RhCsP [P4/nmm, No. 129] / vdW-DF3-opt2, for its lowest face / surface energy γ 0.13 J/m² / workfunction ϕ 2.33 eV
In<sub>2</sub>Sc<sub>5</sub>O<sub>2</sub> [Imma, No. 74] / r2SCAN, for its lowest face / surface energy γ 1.01 J/m² / workfunction ϕ 3.54 eV
Ba4Zn [I4/mmm] / r2SCAN+rVV10, for its lowest face / surface energy γ 0.36 J/m² / workfunction ϕ 2.58 eV
Sc<sub>2</sub>Dy<sub>3</sub>Se<sub>7</sub> [C2/m, No. 12] / r2SCAN, for its lowest face / surface energy γ 0.51 J/m² / workfunction ϕ 4.30 eV
Tc<sub>3</sub>NaP<sub>2</sub> [C2/m, No. 12] / r2SCAN, for its lowest face / surface energy γ 0.38 J/m² / workfunction ϕ 2.74 eV
Sc2BiO [P4/nmm] / r2SCAN+rVV10, for its lowest face / surface energy γ 0.72 J/m² / workfunction ϕ 3.28 eV
Ba<sub>3</sub>(AsO<sub>4</sub>)<sub>2</sub> (barium orthoarsenate) [R-3m, No. 166] / r2SCAN+rVV10, for its lowest face / surface energy γ 0.67 J/m² / ionisation potential (IP) of the facet 4.89 eV
ScZr2N3 [Immm] / r2SCAN+rVV10, for its lowest face / surface energy γ 1.83 J/m² / workfunction ϕ 2.07 eV
Ru<sub>2</sub>AlO<sub>6</sub> [P4<sub>2</sub>/mnm, No. 136] / r2SCAN, for its lowest face / surface energy γ 1.16 J/m² / workfunction ϕ 6.48 eV
Sc<sub>3</sub>SiC [Pm-3m, No. 221] / r2SCAN, for its lowest face / surface energy γ 1.40 J/m² / workfunction ϕ 3.31 eV
tetragonal pentatantalum trisilicide / r2SCAN, for its lowest face / surface energy γ 2.42 J/m² / workfunction ϕ 4.45 eV
Rh<sub>7</sub>B<sub>3</sub> [P6<sub>3</sub>mc, No. 186] / r2SCAN, for its lowest face / surface energy γ 2.12 J/m² / workfunction ϕ 5.18 eV
BaMnCuAs2 [I-4m2] / r2SCAN, for its lowest face / surface energy γ 0.59 J/m² / workfunction ϕ 3.67 eV
Ga<sub>2</sub>Y<sub>5</sub>O<sub>2</sub> [Imma, No. 74] / r2SCAN, for its lowest face / surface energy γ 1.01 J/m² / workfunction ϕ 2.39 eV
Sc3As2Se [Immm] / r2SCAN+rVV10, for its lowest face / surface energy γ 0.84 J/m² / workfunction ϕ 3.44 eV
TiScO [P4/nmm, No. 129] / r2SCAN, for its lowest face / surface energy γ 1.15 J/m² / workfunction ϕ 1.59 eV
Tc<sub>2</sub>PaLu [Fm-3m, No. 225] / r2SCAN, for its lowest face / surface energy γ 1.50 J/m² / workfunction ϕ 3.70 eV
InRbSb [C2/m, No. 12] / r2SCAN+rVV10, for its lowest face / surface energy γ 0.25 J/m² / ionisation potential (IP) of the facet 2.46 eV
WTa [Cmmm, No. 65] / r2SCAN, for its lowest face / surface energy γ 2.95 J/m² / workfunction ϕ 4.87 eV
BiZrMg [P4/nmm, No. 129] / r2SCAN, for its lowest face / surface energy γ 0.46 J/m² / workfunction ϕ 3.81 eV
Mn<sub>2</sub>NdSr<sub>3</sub>O<sub>8</sub> [Amm2, No. 38] / r2SCAN, for its lowest face / surface energy γ 0.85 J/m² / workfunction ϕ 2.07 eV
V<sub>3</sub>Ta<sub>2</sub>C<sub>4</sub> [C2/m, No. 12] / r2SCAN, for its lowest face / surface energy γ 1.75 J/m² / workfunction ϕ 3.96 eV
AuY<sub>2</sub>Ge [Amm2, No. 38] / r2SCAN, for its lowest face / surface energy γ 0.94 J/m² / workfunction ϕ 2.80 eV
L10 NiPt [P4/mmm] / r2SCAN, for its lowest face / surface energy γ 1.77 J/m² / workfunction ϕ 4.99 eV